{"formula": "ferroelectric orthorhombic hafnia", "case": "Mg_Hf–Ta_Hf center", "xc": "hybrid DFT (HSE06)", "net spin moment at charge -1 [μB]": 0, "net spin moment at charge -2 [μB]": 1}
{"formula": "gallium nitride", "case": "Si_Ga", "xc": "hybrid DFT (HSE06)", "net spin moment at charge +1 [μB]": 0}